Calculated properties

(0001) face of bare titanium, ordered monolayer of the thiol C10H5F17S (R-SH → RS* + ½ H2, R = 1H,1H,2H,2H-perfluorodecyl), surface density 3.37 molecules per nm², 1 in each cell by rev-vdW-DF2 (remark: this kind of calculation missed its lab check; r2SCAN+rVV10's magnetism here may be an artefact; without spin, though the layer may be magnetic) -> d_SAM (top uncoated-surface atom to top adsorbate atom, excl. H) 13.4 Å
(111) face of bare rhodium, ordered monolayer of the phosphonic acid C12H27O3P (R-PO(OH)2 → RPO3* + H2, R = dodecyl), surface density 4.6 molecules per nm², 2 in each cell by rev-vdW-DF2 (remark: this kind of calculation missed its lab check) -> d_SAM (top uncoated-surface atom to top adsorbate atom, excl. H) 15.0 Å